With rev-vdW-DF2, we obtain for the elementary step HfF2* → HfF* + F* on the Si-terminated (210) surface of HfSi (cell with b < c < a) (remark: the barrier may be too low, as DFT didn't follow the whole path) a Hf-F separation at the saddle point for the dissociating bond of 4.15 angstrom, a magnitude of the TS imaginary frequency with the slab atoms held fixed of 90 1/cm, a net Bader charge on the adsorbate in the activated complex of -0.28 e and a ZPE(TS) − ZPE(reactant state) of -0.02 eV.
With r2SCAN on HSE06 geometries, we obtain for Ca on Y's site next to Hf on Y's site in cubic Y2O3 [Ia-3] (charge -1, spin 1/2, on the Y site with 6 O at a mean 2.28 Å and the Y site with 6 O at a mean 2.28 Å, about C1 symmetry, nucleus: O with 4 Y at 2.21 to 2.28 Å, 4.16 Å from the atom with the most spin) (remark: in a test radical the isotropic part was over 25% off the all-electron value) an a_iso(¹⁷O) of -16.2 MHz and an anisotropic part b of the ¹⁷O hyperfine interaction (A∥ = a_iso + 2b) of -3.60 MHz.
With r2SCAN, we obtain for an O atom (bonded to 3 In; to 4 In without the defect; 2.92 Å from the defect) at interstitial H (charge +1; as a hydroxyl; nearest metals In at 2.8 Å, In at 2.9 Å, In at 2.9 Å, In at 3.0 Å and In at 3.0 Å) in amorphous In-Ga-Zn oxide (In:Ga:Zn = 10:1:1) (remark: such values missed their lab check; a learned potential made the glass; includes a lasting rearrangement of the glass) a NQCC C_Q for ¹⁷O of 5.29 MHz and an asymmetry parameter η of the electric field gradient tensor of 0.44.
With r2SCAN+rVV10, we obtain for a surface Zn atom (bonded to 3 O, and to N of the adsorbate; 1.0 Å below the adsorbate-free surface's top heavy atom) beside the adsorbed product of the step Hf(NMe2)3* → Hf(NMe2)2* + NMe2* (earlier: Hf(NMe2)4 dissociates at its bond to NMe2) on bare amorphous InGaZnO4 (coverage 0.86 per nm²) (remark: one small patch, and a learned potential made the glass; the product may have lower forms) a distance from Zn to its nearest bonded O neighbour of 1.86 angstrom, a d_max(Zn–O) of 2.22 angstrom and a bond length between surface Zn and adsorbate N of 2.02 angstrom.
With r2SCAN+rVV10, we obtain for the band of the symmetric N-H stretch of hydrogen-bonded NH2 bonded to Hf and Si (one mode per cell) at the reacting site after the step N-H* + HfI4 → N-HfI3* + HI on β-Si3N4(0001) surface terminated with 6.0 NH2 and 6.0 NH per nm² (computational cell 1.5 nm² in area) (remark: not checked against measurements; the product may have lower forms) an absolute IR intensity A per cell (E-field perpendicular to the surface) of 0.0 km/mol.
With HSE06, we obtain for the Zn-Ca pair (ZnAl–CaAl) in AlN (charge +1, spin 3/2, about Cs symmetry, nucleus: Al with 4 N at 1.86 to 1.89 Å, 3.97 Å from the atom with the most spin, mean of 2 alike) (remark: a state with opposed spins is lower; the ground state is unsure; the isotropic part lacks core polarization) an a_iso(²⁷Al) of -8.36 MHz and a b(²⁷Al) = (A∥ − A_iso)/2 of 0.26 MHz.
Calculations on the Zn_6 cluster on Ru(0001) with a 1/4 ML (2×2) O overlayer in hcp hollow sites (most stable structure located, not reacted with the substrate) with PBEsol (remark: the same calculation in r2SCAN+rVV10 missed its lab check; a larger cell may hold a lower, longer shape; rests on an intact structure that is metastable against reacting with the surface) yield a per-atom dissociation energy of the supported cluster into isolated adatoms of 0.24 eV, an adatom detachment energy (one atom, final state an isolated adatom) of 0.35 eV, a formation energy per atom relative to the bulk metal of -0.08 eV, a per-atom atomization energy of the supported cluster, to free atoms and the bare surface of 1.66 eV, an energy cost of dividing into two surface-bound clusters with 4 and 2 atoms of 0.40 eV and an energy cost of dividing into two surface-bound clusters with 3 and 3 atoms of 0.61 eV.
Calculations on a Ga atom (bonded to 4 O at 1.79 to 1.93 Å) (the lower in coupling of 2 such) in Ga2O3 with an amorphous structure (quenched, defect-free, sample ID 6) with r2SCAN (remark: such values missed their lab check; a learned potential made the glass) yield a C_Q(⁷¹Ga) of -30.1 MHz and an asymmetry parameter η of the electric field gradient tensor of 0.41.
With RPBE on rescaled r2SCAN geometries, we obtain for a free-standing (110) slab, 3.11 nm thick, of Al2Cu [I4/mcm] (ordered hydrogen adsorption at 4.9 atoms/nm² on the upper face of a slab of 29 atomic planes, each side ending in Al initially 1.35 Å from the Al plane beneath, conduction along [1-1-1] at 300 K) (remark: not checked against measurements) a ballistic-limit G/W (chemical potential shift Δμ = -0.2 eV) of 28.3 G₀/nm, a ballistic-limit G/W (chemical potential shift Δμ = -0.1 eV) of 29.1 G₀/nm, a ballistic-limit G/W (chemical potential shift Δμ = +0.1 eV) of 26.8 G₀/nm and a ballistic-limit G/W (chemical potential shift Δμ = +0.2 eV) of 26.5 G₀/nm.
With PBEsol on HSE06 geometries, we obtain for the S-Ge pair (SSi–GeSi) in Si (charge +1, spin 1/2, about C3v symmetry, nucleus: Si with 4 Si at 2.35 to 2.36 Å, 3.65 Å from the atom with the most spin, mean of 3 alike) (remark: the isotropic part lacks core polarization) a ²⁹Si isotropic hf coupling (Axx + Ayy + Azz)/3 of -17.3 MHz and an anisotropic ²⁹Si hyperfine constant b (A∥ = a + 2b) of -1.24 MHz.
With HSE06, we obtain for Ti at the Hf position (TiHf) in HfO4Si [I41/amd] (charge -2, spin 1, about Cs symmetry, nucleus: Si with 4 O at 1.60 to 1.63 Å, 3.53 Å from the atom with the most spin) (remark: the isotropic part lacks core polarization) a ²⁹Si isotropic hf coupling (Axx + Ayy + Azz)/3 of -3.55 MHz and an anisotropic ²⁹Si hyperfine constant b (A∥ = a + 2b) of 0.36 MHz.
With r2SCAN+rVV10, we obtain for a Cl atom (bonded to Hf, and to Hf of the surface; accepting an H bond from N; one of 2 alike) of intact adsorbed HfCl4 on aminated monoclinic HfO2(001) (bridging NH2: 3.8 nm⁻², bridging OH: 3.8 nm⁻²) (adsorption density 0.95 nm⁻²) (remark: the surface is metastable, as it has a lower form) an interatomic distance between bonded Cl and Hf atoms of 2.46 angstrom, a Cl–Hf(surf) bond length of 3.12 angstrom, a H-bond distance as acceptor, measured to the H on the donor N of 2.28 angstrom and a vertical distance above the highest heavy atom of the adsorbate-free surface of 1.3 angstrom.
Calculations on a bilayer van der Waals heterostructure of CdCl2 on GaSe in the antiparallel AbbA CbA configuration (stacking listed bottom to top, anions in uppercase, layers strained to a common in-plane lattice constant) with optB86b-vdW (remark: not checked against measurements; sensitive to the choice of valence shells) yield an energy difference from the AbbA BaC stacking order of -1.32 meV per unit cell and an interlayer separation measured between the facing planes of atoms of 3.094 angstrom.
Calculations on a single Ge adatom on θ-TaN(0001) carrying a complete NH layer on the next N sites with rev-vdW-DF2 (remark: an idealized termination) yield an adatom–N bond length (shortest) at the lowest-barrier diffusion transition state of 1.94 angstrom, a transition-state height above the clean surface's topmost atom, for the lowest-barrier hop of 0.46 angstrom, a Bader charge at the saddle point for the most favorable hop of 0.96 e and an absolute Hirshfeld spin moment of the adatom at the saddle point of the easiest hop of 0.00 μ_B.
With r2SCAN on r2SCAN+rVV10 geometries, we obtain for the reaction Ge-S + H2 → Ge-H + H-S of one molecule with one Ge-S bond in amorphous GeS2 (at one 2.26 Å bond picked as typical, with the attacked Ge bonded to 4 S, and the leaving S to 2 Ge at an angle of 82° to the bond) (remark: the same calculation in r2SCAN+rVV10 missed its lab check on reaction energies; a learned potential made the glass) an energy of the product minus that of the free molecule plus the empty glass of 0.39 eV.
Calculations on the conversion of HCl* + O* to OH* + Cl* over PtSi(011) with Si termination (b the shortest axis, c the longest) with rev-vdW-DF2 (remark: the surface itself rearranges) yield a Cl-H separation at the saddle point for the dissociating bond of 1.51 angstrom, a forming H-O bond distance at the TS of 1.29 angstrom, a magnitude of the TS imaginary frequency with the slab atoms held fixed of 739 1/cm, a net Bader charge on the adsorbate in the activated complex of -1.53 e and a ZPE(TS) − ZPE(reactant state) of -0.04 eV.